Compound; System; Functional; Remark; Result
clean (111) surface of Cu2O; "surface Cu atom (bonded to O, and to O of the adsorbate; 0.6 Å below the adsorbate-free surface's top heavy atom; one of 2 alike) beside reacted hexafluoroacetylacetone (enol) (split into C5HF6O2 (on Cu) and H (on O)), coverage = 0.81/nm2"; r2SCAN ΔSCF on r2SCAN+rVV10 geometries; "its lab check passed, but had no case like this; another termination may be more stable; the surface is metastable, as it has a lower form; includes a rearrangement of the slab; its calibration, in a metal, may not carry over; other products may be lower; less sure for a transition metal in a compound"; Cu 2p3/2 binding energy (referenced to the vacuum level of the adsorbate-free surface, calibrated to one measured line) 937.65 eV
clean (111) surface of copper; "surface Cu atom (bonded to 9 Cu, and to Ti of the adsorbate; level with the adsorbate-free surface's top heavy atom; Cu-Cu 2.46 to 2.54 Å, Cu-adsorbate Ti 2.61 Å; one of 2 alike) beside the adsorbed product of the step Ti(NMe2)3* → Ti(NMe2)2* + NMe2* (earlier: Ti(NMe2)4 dissociates at its bond to NMe2), coverage = 1.14/nm2"; PBEsol ΔSCF on r2SCAN+rVV10 geometries; "its lab check passed, but had no case like this; the product may have lower forms"; "Cu 2p3/2 core-level binding energy (CLBE, Fermi-level reference, aligned to one measured peak) 932.80 eV; copper 2p3/2 core-electron binding energy shift (ΔCEBE) from the same level in the substrate -0.01 eV"